First-principles data

Calculations on silicon [R-3m, No. 166] with DFT-r2SCAN (remark: doubtful) yield a mean Fermi velocity of 15.59 10⁵ m/s.
With DFT (LDA), we obtain for Sc2ZrPd [P4/mmm] (+1% biaxial strain in the (001) plane) a mean Fermi velocity of 2.954 10⁵ m/s.
Calculations on ZnTaNi2 [P4/mmm] with MS2 (remark: doubtful) yield a mean Fermi velocity of 4.004 10⁵ m/s.
Calculations on AlInNSb [P3m1, No. 156] with r²SCAN+D3(BJ) (remark: doubtful) yield a mean Fermi velocity of 4.495 10⁵ m/s.